First-principles data

Formula  System  Functional  Remark  Segregation energy from the film center, negative if favorable [eV per Nd]
free-standing (001) slab of polar orthorhombic (Pca21) ZrO2 with 6 cation layers  polar direction c, 1×2 lateral cell, positive face capped with 2 OH⁻ and negative face with 2 H⁺, 2 Nd atoms on the Zr sublattice and 1 vacant O site per 53 Å² cell, dopants confined to the outermost cation layer of the negative-polarity face  r²SCAN on r²SCAN+rVV10 geometries  the same calculation in r2SCAN+rVV10 missed its lab check; includes a rearrangement of a face with the dopants in the middle  -0.493